Computed values

When PtSeSn (space group Pca21) is calculated with DFT-HSE06, the V/N is 20.7 Å³/atom.

We ran DFT (LDA) on v_Zn⁰ (4-fold site) in Zn3Zr2 (space group P4/mbm) (30-atom simulation cell) and found that its density of electronic states g(E) within roughly 0.4 eV on either side of the Fermi level is 0.581 states/eV per atom.